First-principles data

Q: What does r2SCAN ΔSCF on r2SCAN+rVV10 geometries give for an O atom (bonded to H and C) of intact adsorbed HCOOH on bare InP(110) (coverage 0.68 per nm²) (remark: not checked against measurements)?
A: The initial-state effect on the oxygen 1s binding-energy shift with respect to O bound to H and C in gas-phase HCOOH is 0.63 eV.